Computed values

SrSiO$_{3}$ (P$\bar{1}$, #2) was studied in r2SCAN, where its E$_{form}$ equals -3.3 eV atom⁻¹. Experimentally, SrSiO3 (C2/c) has a formation enthalpy of -390.09 kcal/mol, or -3.3832 eV/atom (298 K).
Within r2SCAN, Ti$_{6}$CSe$_{2}$ (P$\bar{6}$2m, #189) is found to have an E$_{form}$ of -0.7 eV atom⁻¹.